First-principles data

Q: What does HSE give for the N_O–N_O center in HfO2 (Pca21, orthorhombic) (lowest-energy configuration for each charge state) (remark: not checked against measurements)?
A: The trace of the relaxation volume tensor for q = +3, EF at the VBM is 12.1 Å3 and the relaxation volume of the defect with charge +3, electron chemical potential at the CBM is 16.3 Å3.

Task: estimate the GGA-PBEsol result for the band of the O-H stretch of hydrogen-bonded OH bonded to Si (one mode per cell) at the reacting site after the step O-HfCl3* + MeNH2 → O-HfCl2(NHMe)* + HCl (earlier: HfCl4 binds at O-H and loses Cl as HCl) on α-cristobalite SiO2(101) with 4.9 single silanols per nm² (1.6 nm² cell) (remark: not checked against measurements; another conformer than in r2SCAN+rVV10; the product may have lower forms).
Answer: IR intensity per cell with the field normal to the surface 420 km/mol